First-principles data

r2SCAN with a full core hole gives an O atom (of a hydroxyl; neighbours In at 2.10 Å (which has 6 O), In at 2.12 Å (6 O); H at 0.982 Å; 0.98 Å from the defect) at interstitial H (charge +1; as a hydroxyl; nearest metals In at 2.5 Å, In at 2.5 Å, In at 2.6 Å, In at 2.9 Å and Ga at 3.0 Å) in amorphous In-Ga oxide (In:Ga = 2:1) (1 eV broadening, energy scale calibrated to ZnO's measured peak) (remark: not checked against measurements; a learned potential made the glass) a maximum cross-section σ_max of the 1st of 4 O K-edge absorption peaks of 0.63 Mb, a maximum cross-section σ_max of O K-edge absorption peak 2 of 4 of 1.14 Mb, an O K-edge XANES intensity at the top of peak 3 of 4 (as a cross section) of 0.78 Mb and a maximum cross-section of the 4th of 4 peaks in the O K-edge absorption spectrum of 0.38 Mb.
DFT-r2SCAN gives the C_Si–C_Si pair in diamond cubic elemental silicon (space group No. 227) (total spin moment of 0 μB in the 0 charge state and 1 μB in the -1 charge state) (remark: the spin is unsure; may be a broken-symmetry spin state; the pair isn't bound at some charges; from an extrapolated curve; such barriers missed their lab check, and real ones can be far lower) a classical hole capture barrier at charge -1 from the configuration coordinate diagram of 0.44 eV.
PBE0-D3(BJ)/SMD//B3LYP-D4 gives B-O cleavage by aqueous OH⁻ etchant in a B(OH)2-OSi(OH)3 cluster model of BSG (borosilicate glass) (associative path, 1 extra explicit water, 1 M etchant) (remark: this method missed its lab check; with so few waters the barrier may be far off) a Gibbs free energy of activation ΔG‡ at 25 °C for the greatest climb from the reactants or any previously reached minimum of 51.6 kJ/mol and a decadic logarithm of the Eyring–Polanyi rate per bond in s⁻¹ at 25 °C with etchant at 1 mol dm⁻³ of 3.8.
rev-vdW-DF2 gives an ordered monolayer of the silanetriol C10H7F17O3Si (O-H* + R-Si(OH)3 → O-Si(OH)2R* + H2O, R = 1H,1H,2H,2H-perfluorodecyl) on hydroxylated (-111) surface of monoclinic HfO2, with 2.3 terminal and 2.3 bridging OH per square nanometre (1-molecule cell, 2.29 molecules/nm²) (remark: this kind of calculation missed its lab check; the silanes aren't cross-linked; protons moved, so the layer isn't quite the equation's product; includes a rearrangement of the surface) a d_SAM (top uncoated-surface atom to top adsorbate atom, excl. H) of 9.5 angstrom.